Simulation summary

When the recoil ejection of AlCl2 from the surface of initially bare α-Al2O3(0001), then modified (O replaced by 2 Cl: 5.1 per nm²) (kick along the outward normal to the group AlCl2 as a whole, which has 2 Al-Cl bonds to the surface and whose Al lies 1.59 Å below the highest atom, 1.37 nm² cell at 0 K) is calculated with r2SCAN molecular dynamics (remark: not checked against measurements), the estimated asymptotic outward kinetic energy of AlCl3 for an initial recoil energy of 4.992 eV is 0.72 eV and the estimated asymptotic outward kinetic energy of AlCl3 for an initial recoil energy of 7.831 eV is 3.02 eV.